Calculated properties

Formula & Space group & Theory & Remark & Formation enthalpy [eV per atom] & experiment \\
\hline
Ti$_3$MoN$_2$ & Imm2, No. 44 & PET-MAD-S 1.6 (machine-learned potential) & - & -1.25 & - \\
ZnS & P42/mnm & PBE+D3(BJ) & doubtful: it includes the strain energy of another functional's geometry & -0.83 & ZnS (phase not stated): formation enthalpy -206 kJ/mol (298 K) \\
HfPtGe2 & Pmn21 & DFT-r2SCAN & - & -0.52 & - \\
Pb$_4$SnSe$_4$Te & R3m, No. 160 & DFT-PBEsol & - & -0.49 & - \\